First-principles data

r2SCAN+rVV10 predicts that the (211) surface of Hg3S2F2 in I213 (remark: perhaps lowered by a distortion) has a surface energy γ of 0.59 J/m^2.
PBEsol+DMFT at 600 K with J = 0.41 eV and a fixed double counting predicts that Fe2ReAl in P4/mmm (j: 0.41, double counting: fixed, bands: pbesol, kelvin: 600) has a minimum of the magnetic-ion character at the VBM and at the CBM (DMFT, 0 if gapless or if the gap is set by a wide band) of 0.00 %.
r2SCAN+rVV10 predicts that Cs2WSe4 in Pnma has a density of 5.03 g/cm3, an energy relative to the most stable decomposition products of -96 meV/atom and a cohesive energy (E_coh) of 4.01 eV per atom.
r2SCAN+rVV10 gives the In2TeS2(11-23) surface in R3m a surface energy γ of 0.37 J/m^2.
r2SCAN gives CaCd2Al in Cmcm a shear modulus of elasticity of 34 GPa and a modulus of elasticity of 85 GPa.
the RPA on formation and cohesion (on r2SCAN's orbitals) gives cubic Pb2MgWO6 a formation energy from exact exchange plus RPA correlation (EXX+RPA) of -2.07 eV per atom and a RPA atomization energy per atom of 5.12 eV per atom.
AMSET (on r2SCAN's bands) gives ordered CdTe0.2Se0.8 in P3m1 an electron mobility (μe) of the cell's absorber of 624.8 cm2/V·s and a μh in the photovoltaic cell of 68.3 cm2/V·s.
r2SCAN gives Ba2CrO4 in P2_1/c a density of 5.45 g/cm3, an energy relative to the most stable decomposition products of -26 meV/atom and a cohesive energy (E_coh) of 5.49 eV per atom.
the learned potential PET-MAD (at r2SCAN's structures) predicts that CaPd5 in P6/mmm has a formation energy predicted by a machine-learning potential of -0.380 eV per atom, a ML-potential energy above hull E_hull (own composition excluded from the hull) of 0.0 meV/atom and a P_MLIP (DFT cell) of 0.0 GPa.
HSE06 predicts that Li3ScCl6 in C2 has a computed band-gap energy of 5.54 eV.
r2SCAN gives ZrMoN2 in P4/mmm (no spin) a bulk modulus B of 296 GPa.
r2SCAN predicts that K10Co4O9 in P1 has an E_form of -1.36 eV per atom.
r2SCAN predicts that Sr3Ni2Cu4P6 in I4/mmm has a magnetic moment of 0.00 Bohr magnetons per atom.
HSE06 predicts that KTm2Cu3Se5 in Cmcm (remark: 4f levels left out) has a computed smallest direct band-gap energy Eg,dir of 2.10 eV.
AFQMC on cohesion (against r2SCAN) predicts that Ca8As5Br in I-4 has a cohesive energy correction ΔE_coh from AFQMC of -0.17 eV per atom.
AFQMC on cohesion (against r2SCAN+rVV10) predicts that SrAgTeF in P4/nmm has a cohesive energy correction ΔE_coh from AFQMC of -0.25 eV per atom.